DFT results

Q: What does DFT-PBEsol give for sodium hydrogen selenide (space group P2₁/m, monoclinic)?
A: The static dielectric constant κ is 9.

Task: estimate the hybrid DFT (HSE06) result for ScNb₂Pt₆Ni₃ (space group C2/m, monoclinic).
Answer: cell volume per atom 14 Å³/atom

Q: What does DFT-PBEsol give for ZnLa₂VO₆ (space group R3̄, rhombohedral)?
A: The formation energy from the elements is -2.8 eV/atom.

Task: estimate the DFT (r2SCAN) result for BaAu₂SiTe₃Se (space group P1, triclinic) (+1.6% uniaxial strain along [100]).
Answer: computed minimum direct band gap 0.876 eV